{"formula": "tetragonal TiSiO₄(100) surface", "sg": "#113", "case": "slab thickness = 8.7 Å", "xc": "TM", "electron affinity χ [eV]": 5.4}
{"formula": "chalcopyrite ZnGeP2", "sg": "I-42d", "case": "Cu substituting for Ge, 1 in 8", "xc": "DFT-PBEsol", "remark": "doubtful", "substitution energy E_sub [eV]": 1.7}
{"formula": "triclinic Ga₂Au₃Y", "sg": "#2", "case": "Va_Ga× (next to 5 Au), supercell size: 24 atoms, reference: pure elements", "xc": "SOGGA", "remark": "doubtful: it includes the strain energy of another functional's geometry", "formation enthalpy [eV]": 1.5}
{"formula": "rhombohedral Y₄SeS₂(112̄0) surface", "sg": "#166", "case": "slab thickness = 5.8 Å", "xc": "BEEF-vdW", "calculated energy gap [eV]": 0.0}
{"formula": "tetragonal Al₂CuNi₂Pt(110) surface", "sg": "#99", "case": "slab thickness = 6.2 Å", "xc": "WC", "remark": "doubtful: it includes the strain energy of another functional's geometry", "surface energy γ [J/m²]": 1.9}
{"formula": "Rb2Au2SeTe", "sg": "Amm2", "xc": "DFT-PBEsol", "average electron effective mass [m0]": 0.42}
{"formula": "tetragonal ScMg₂₃B₈N₂₄", "sg": "#139", "xc": "r²SCAN+rVV10", "calculated largest gap near EF [eV]": 0.705, "calculated energy gap between occupied and unoccupied states [eV]": 0.000}
{"formula": "trigonal PdK₂F₆", "sg": "#164", "case": "Cu_Pd, 1 of 6 replaced", "xc": "DFT-r2SCAN", "substitution energy E_sub [eV]": 1.3}
{"formula": "trigonal AgCo₂Ru(112̄0) surface", "sg": "#156", "case": "slab thickness = 3.9 Å", "xc": "PBEsol+DMFT", "largest screened d-shell local moment in the paramagnetic phase [Bohr magnetons]": 1.738, "maximum short-time (τ = 0) d-shell moment [Bohr magnetons]": 1.914}
{"formula": "tetragonal AlFe₂Cr(110) surface", "sg": "#123", "case": "slab thickness = 7.8 Å", "xc": "DFT-r2SCAN", "remark": "doubtful", "average DOS within approximately ±0.2 eV of the Fermi level [states/eV per atom]": 0.667, "DOS spin polarization near EF [%]": -34.18, "maximum site-projected spin moment [Bohr magnetons]": 3.396}
{"formula": "monoclinic IrRb₂O₂F₄(110) surface", "sg": "#12", "case": "slab thickness = 5.2 Å", "xc": "DFT-r2SCAN", "maximum site-projected spin moment [Bohr magnetons]": 0.357}
{"formula": "Ag4Sn", "sg": "I4/m", "case": "(101) surface, 7.1 Å film", "xc": "DFT-r2SCAN", "average DOS within approximately ±0.2 eV of the Fermi level [states/eV per atom]": 0.371}
{"formula": "tetragonal Cu₂MoTi₅", "sg": "#139", "case": "Va_Ti× (next to 4 Cu, 2 Mo and 8 Ti), supercell of 32 atoms", "xc": "BEEF-vdW", "average DOS within approximately ±0.4 eV of the Fermi level [states/eV per atom]": 1.258}
{"formula": "orthorhombic Pt₄Ni₃Fe₂", "sg": "#42", "xc": "EAM (force field)", "average volume per atom [Å³ per atom]": 12}
{"formula": "trigonal In₂Ag₃Au₃", "sg": "#156", "case": "Va_In× (next to 3 Ag and 6 In), supercell of 32 atoms", "xc": "DFT-r2SCAN", "average DOS within approximately ±0.4 eV of the Fermi level [states/eV per atom]": 0.318}
{"formula": "cubic La₄PoTe₃", "sg": "#221", "case": "Bi_Po, 1 of 4 replaced", "xc": "DFT (LDA)", "remark": "doubtful", "substitution energy E_sub [eV]": 0.2}